BiHfSe (P3m1); r²SCAN+rVV10; computed layer band gap 0.00 eV